Compound, System, Method, Remark, Result
a-InGaZnO4 (cooled at 270 K/ps) with interstitial H, "mean of 5 sites, hydroxyl O bonded to 1 In + 2 Zn, EF = E_CBM, relative to ½H2", HSE06, a learned potential made the glass; not checked against measurements, "defect formation energy, q = +1 -0.82 eV"
Ru(acac)(CO)2 adsorbed on Ru(0001), acac: acetylacetonate, optB88-vdW//rev-vdW-DF2, the same calculation in rev-vdW-DF2 missed its lab check, "formation energy relative to Ru(s), CH4(g), H2O(g) and H2(g) 6.00 eV"
Mo(CO)2 on O-precovered Mo(110) (11.4 O/nm²), A = 1.75 nm², optB88-vdW//rev-vdW-DF2, the same calculation in rev-vdW-DF2 missed its lab check on clean surfaces; the layer has a lower arrangement that the search missed, "formation energy relative to Mo(s), CH4(g), H2O(g) and H2(g) 3.67 eV"
RhF2/Rh(111), -, r²SCAN+rVV10//rev-vdW-DF2, the same calculation in rev-vdW-DF2 missed its lab check; the slab's lower magnetic state isn't used, "formation energy (reference species: Rh(s), HF(g), H2(g)) 0.60 eV"
CCHCH(C)O/Ir(211), -, r²SCAN+rVV10//rev-vdW-DF2, the same calculation in rev-vdW-DF2 missed its lab check, E_f [CH4(g)/H2O(g)/H2(g) reference] 4.83 eV
Mo(CH3C(CH2)(CH3)N)((CH3)3CN) adsorbed on Mo/N-terminated β-Mo2N(001), -, rev-vdW-DF2, this method missed its lab check; the program warned about an electronic state, "formation energy relative to Mo(s), CH4(g), NH3(g) and H2(g) 3.72 eV"